First-principles data

Q: What does HSE06 give for a neutral W vacancy (VW) in tetragonal NbWCr2 [P4/mmm] (supercell size: 32 atoms, reference: pure elements) (remark: doubtful: it includes the strain energy of another functional's geometry)?
A: The E_f is 5.63 eV.

Q: What does r2SCAN+SOC give for a neutral Ti vacancy (VTi) in tetragonal Ti2PtSi2 [P4/mbm] (supercell size: 30 atoms, reference: pure elements)?
A: The E_f is 2.33 eV.

Task: estimate the r²SCAN result for neutral O at an interstitial site (O_i) in rhombohedral TiW [R3] (supercell of 32 atoms, under tungsten-rich conditions).
Answer: E_f -3.04 eV

Q: What does SOGGA give for neutral antisite Mn on the Hf sublattice (MnHf) (14-fold site) in trigonal Hf6MnAs2 [P31m] (supercell size: 27 atoms, reference: pure elements) (remark: doubtful: it includes the strain energy of another functional's geometry)?
A: The E_f is 0.99 eV.

Task: estimate the PBEsol result for neutral O at an interstitial site (O_i) in tetragonal Ru2CuAl3 [P4/mmm] (supercell size: 24 atoms, reference: pure elements).
Answer: E_f -2.01 eV

Q: What does SOGGA11 give for a neutral In vacancy (VIn) (site 3 of 4) in monoclinic In2GaAlSb4 [Pm] (supercell size: 32 atoms, reference: pure elements) (remark: doubtful: it includes the strain energy of another functional's geometry)?
A: The E_f is 2.01 eV.

Q: What does rev-vdW-DF2 give for a neutral Sn vacancy (next to 4 S and 2 Te) in HfSnS2Te2 [Cm] (36-atom cell, from the pure elements) (remark: doubtful: it includes the strain energy of another functional's geometry)?
A: The E_f is 2.00 eV.

Task: estimate the r²SCAN result for a neutral O vacancy (VO) (site 2 of 5) in monoclinic Sn3GeO5 [P2_1] (supercell size: 36 atoms, reference: pure elements).
Answer: E_f 3.48 eV

Task: estimate the r2SCAN+rVV10 result for a neutral Ni vacancy (VNi) (next to 8 Cu and 4 Ni) in tetragonal Ni3Cu4 [I4/mmm] (supercell of 35 atoms, under nickel-rich conditions) (remark: doubtful: it includes the strain energy of another functional's geometry).
Answer: E_f 1.23 eV

Q: What does PBEsol give for a neutral Ni vacancy (VNi) (site 2 of 4) in tetragonal RhCo2Ni9 [P4/mmm] (supercell size: 48 atoms, reference: pure elements)?
A: The E_f is 1.83 eV.

Q: What does r²SCAN give for a neutral Pt vacancy in PtPd4Se8 [R-3m] (52-atom cell, from the pure elements) (remark: doubtful)?
A: The E_f is 0.05 eV.

Q: What does PBEsol give for a neutral Al vacancy (VAl) (site 1 of 5) in orthorhombic GaAl7N8 [Amm2] (supercell size: 48 atoms, reference: pure elements)?
A: The E_f is 8.05 eV.

Task: estimate the PBEsol result for neutral H at an interstitial site (H_i) in tetragonal Ag2GaAlO4 [I-4] (supercell size: 32 atoms, reference: pure elements).
Answer: E_f 0.16 eV

Task: estimate the PET-MAD-S 1.6 (machine-learned potential) result for a neutral In vacancy (VIn) in orthorhombic Sr5Ag2In [Fmmm] (supercell size: 32 atoms, reference: pure elements).
Answer: E_f 1.83 eV

Task: estimate the SG4 result for neutral antisite Sc on the Pd sublattice (ScPd) (site 4 of 5) in tetragonal Sc3Pd12Sb [P4/mmm] (supercell size: 32 atoms, reference: pure elements) (remark: doubtful: it includes the strain energy of another functional's geometry).
Answer: E_f -0.29 eV

Q: What does MACE-MPA-0 (machine-learned potential) give for a neutral Ba vacancy (VBa) (6-fold site) in hexagonal Ba2Mg2Sb2O [P6_3/mmc] (supercell size: 42 atoms, reference: pure elements)?
A: The E_f is 3.45 eV.